[r2SCAN+rVV10 shifted to the HSE06 gap] Rb2Tl2CdBr6 [C2/m]: refractive index at 589 nm for light polarized at 8° to a = 1.94, refractive index (589 nm, nearly ⊥ ab plane) = 1.96, nb(589 nm) = 1.97
[r2SCAN+rVV10 shifted to the HSE06 gap] BaGaAlSe4 [P4/nbm]: refractive index at 589 nm (E ⊥ c) = 2.37, refractive index along the c axis at 589 nm = 2.51
[r2SCAN+rVV10 shifted to the HSE06 gap] Cs4HfSe4 [I-42m]: refractive index at 589 nm (E ⊥ c) = 2.06, refractive index along the c axis at 589 nm = 2.07
[r2SCAN+U+rVV10 shifted to the HSE06 gap] Fe2RhCl8 [Cm]: refractive index at 589 nm for light polarized at 8° to b = 2.22, refractive index at 589 nm for light polarized at 13° to a = 2.38, n (λ = 589 nm, E at 12° to c) = 2.73
[r2SCAN+rVV10 shifted to the HSE06 gap] NaMgScBr6 [P-31c]: refractive index at 589 nm (E ⊥ c) = 1.91, refractive index along the c axis at 589 nm = 1.89
[r2SCAN shifted to the HSE06 gap] Nd(SH)2Cl [P2_1/m]: n (λ = 589 nm, E at 19° to c) = 2.11, refractive index at 589 nm for light polarized at 48° to a = 2.14, nb(589 nm) = 2.15
[r2SCAN+rVV10 shifted to the HSE06 gap] In3TeCl7 [Cm]: refractive index at 589 nm for light polarized at 12° to a = 2.10, n (λ = 589 nm, E at 34° to c) = 2.12, nb(589 nm) = 2.12
[r2SCAN+rVV10 shifted to the HSE06 gap] NaLa2PaS6 [R3]: refractive index at 589 nm (E ⊥ c) = 2.47, refractive index along the c axis at 589 nm = 2.44
[r2SCAN shifted to the HSE06 gap] Ra3Tc2O8 [R-3m]: refractive index at 589 nm (E ⊥ c) = 2.09, refractive index along the c axis at 589 nm = 2.12
[r2SCAN+U+rVV10 shifted to the HSE06 gap] KPbFe2I8 [P1]: refractive index at 589 nm for light polarized at 31° to b = 2.47, refractive index at 589 nm for light polarized at 58° to a = 2.52, n (λ = 589 nm, E at 15° to c) = 2.60
[r2SCAN shifted to the HSE06 gap + spin-orbit coupling] Cs4Na2BiP [P-6m2]: refractive index at 589 nm (E ⊥ c) = 2.65, refractive index along the c axis at 589 nm = 2.47
[r2SCAN+rVV10 shifted to the HSE06 gap] P2Se [P2_1/m]: nb(589 nm) = 3.22, n (λ = 589 nm, E at 37° to c) = 3.57, refractive index at 589 nm for light polarized at 19° to a = 4.31
[r2SCAN shifted to the HSE06 gap] Ac2AsH3 [C2/m]: n (λ = 589 nm, E at 12° to c) = 3.40, nb(589 nm) = 3.52, refractive index at 589 nm for light polarized at 14° to a = 3.87
[r2SCAN shifted to the HSE06 gap] Ra2GdAg5S6 [C2/m]: refractive index at 589 nm for light polarized at 26° to a = 2.66, nb(589 nm) = 2.67, n (λ = 589 nm, E at 31° to c) = 2.74
[r2SCAN+U shifted to the HSE06 gap] LaNiTeO6 [C2]: n (λ = 589 nm, E at 27° to c) = 1.99, refractive index at 589 nm for light polarized at 29° to a = 2.20, nb(589 nm) = 2.31
[r2SCAN shifted to the HSE06 gap] Na3Np3ZrS8 [R-3m]: refractive index at 589 nm (E ⊥ c) = 3.00, refractive index along the c axis at 589 nm = 2.31
[r2SCAN+U+rVV10 shifted to the HSE06 gap] MgNiI4 [P2/m]: n (λ = 589 nm, E at 7° to c) = 2.25, nb(589 nm) = 2.35, n (λ = 589 nm, E nearly ⊥ bc) = 2.36
[r2SCAN+U shifted to the HSE06 gap] Sr2Pb2CuFeO6 [Pmc2_1]: refractive index along the a axis at 589 nm = 2.55, nb(589 nm) = 2.42, refractive index along the c axis at 589 nm = 2.44
[r2SCAN+rVV10 shifted to the HSE06 gap] K3Ag3CdBr8 [R-3m]: refractive index at 589 nm (E ⊥ c) = 1.90, refractive index along the c axis at 589 nm = 1.87
[r2SCAN+rVV10 shifted to the HSE06 gap] C44H32 [P-1]: refractive index at 589 nm for light polarized at 17° to b = 1.42, refractive index at 589 nm for light polarized at 40° to a = 1.61, n (λ = 589 nm, E at 35° to c) = 2.36
[r2SCAN shifted to the HSE06 gap] Ca2AuO2Cl [R-3m]: refractive index at 589 nm (E ⊥ c) = 2.08, refractive index along the c axis at 589 nm = 2.02
[r2SCAN+U shifted to the HSE06 gap] Fe5Ti3O12 [P1]: refractive index at 589 nm for light polarized at 37° to a = 2.08, refractive index at 589 nm for light polarized at 30° to b = 2.45, n (λ = 589 nm, E at 47° to c) = 2.54
[r2SCAN+rVV10 shifted to the HSE06 gap] Rb2NbSe2S [C2/m]: nb(589 nm) = 2.14, refractive index at 589 nm for light polarized at 4° to a = 2.39, refractive index (589 nm, nearly ⊥ ab plane) = 2.49
[r2SCAN shifted to the HSE06 gap] Ca2HgO2Cl2 [C2/m]: nb(589 nm) = 1.80, refractive index (589 nm, nearly ⊥ ab plane) = 1.81, refractive index at 589 nm for light polarized at 8° to a = 1.92
[r2SCAN+U shifted to the HSE06 gap] Rb2KMoO4 [C2]: nb(589 nm) = 1.82, refractive index along the a axis at 589 nm = 1.84, n(589 nm, E ⊥ ab) = 1.90
[r2SCAN+rVV10 shifted to the HSE06 gap] C2H6AlCl3Se [Pbcm]: refractive index along the a axis at 589 nm = 1.71, nb(589 nm) = 1.69, refractive index along the c axis at 589 nm = 1.74
[r2SCAN+U shifted to the HSE06 gap] Na4CoO4 [P-1]: n (λ = 589 nm, E at 53° to c) = 1.85, refractive index at 589 nm for light polarized at 29° to b = 1.89, refractive index at 589 nm for light polarized at 35° to a = 1.91
[r2SCAN shifted to the HSE06 gap] RbPbNbO4 [P21/m]: refractive index (589 nm, nearly ⊥ ab plane) = 1.82, nb(589 nm) = 1.88, refractive index at 589 nm for light polarized at 10° to a = 1.90
[r2SCAN+rVV10 shifted to the HSE06 gap] LaAg2SbSe4 [Imma]: refractive index along the a axis at 589 nm = 4.99, nb(589 nm) = 4.59, refractive index along the c axis at 589 nm = 4.57
[r2SCAN shifted to the HSE06 gap] KPdPaS3 [Cmcm]: refractive index along the a axis at 589 nm = 2.99, nb(589 nm) = 2.57, refractive index along the c axis at 589 nm = 4.57
[r2SCAN shifted to the HSE06 gap] KBaOF [R3m]: refractive index at 589 nm (E ⊥ c) = 1.71, refractive index along the c axis at 589 nm = 1.65
[r2SCAN+rVV10 shifted to the HSE06 gap] CsCaPmCl6 [P-31c]: refractive index at 589 nm (E ⊥ c) = 1.64, refractive index along the c axis at 589 nm = 1.63